First-principles data

[an index that was given by hand] ScGe2SbSe5 (space group P3m1), gap: HSE06, wavelength: 365, period: 100, width: 30, height: 150 (remark: with an index that was given by hand): wire-grid transmittance at 365 nm = 58 %, film's refractive index n at 365 nm = 4.03, film's extinction coefficient k at 365 nm = 2.46
[an index that was given by hand] FeCoBe8AlSi (space group R3m), gap: HSE06, wavelength: 365, period: 100, width: 30, height: 150 (remark: with an index that was given by hand): wire-grid transmittance at 365 nm = 58 %, film's refractive index n at 365 nm = 4.03, film's extinction coefficient k at 365 nm = 2.47
[Meep, on r2SCAN] W₁₂Si₂₃Bi₄As (space group P4/nmm), gap: HSE06, wavelength: 365, period: 100, width: 30, height: 200: wire-grid transmittance at 365 nm = 50 %
[Meep, on r2SCAN] ReW₂C₃ (space group P6̄2c): wire-grid transmittance at 365 nm = 58 %
[Meep, on r2SCAN+rVV10 with the gap of HSE06] AlMnSi (space group Fdd2): wire-grid transmittance at 365 nm = 58 %
[Meep, on r2SCAN with the gap of HSE06] BiAg₆Li₁₁NaSb₅ (space group P4̄m2): wire-grid transmittance at 365 nm = 58 %
[Meep, on r2SCAN+U with the gap of G0W0@r2SCAN] CdCu₂O₄ (space group I4₁/a), gap: G0W0, wavelength: 365, period: 100, width: 30, height: 150: wire-grid transmittance at 365 nm = 63 %